Simulation summary

AlB2P2As [P2_1, monoclinic], neutral phosphorus-site vacancy (next to 4 B), 48-atom cell, from the pure elements | PBEsol | formation energy 4.83 eV
calcium iridium silver carbide Ca2IrAgC [P4/mmm, tetragonal], neutral iridium-site vacancy, 30-atom cell, from the pure elements | HSE06 (remark: doubtful: it includes the strain energy of another functional's geometry) | formation energy 4.06 eV
Chevrel-phase NaMo6Se8, neutral selenium-site vacancy (next to 4 Mo), 30-atom cell, from the pure elements | r2SCAN+D3(BJ)-ATM (remark: doubtful: it includes the strain energy of another functional's geometry) | formation energy 3.13 eV
intermetallic Hf3TaNi2 [Fmm2, orthorhombic], neutral antisite nickel on the hafnium sublattice (next to 7 Hf, 4 Ni and 4 Ta), 36-atom cell, from the pure elements | MACE-MPA-0 (machine-learned potential) | formation energy 0.25 eV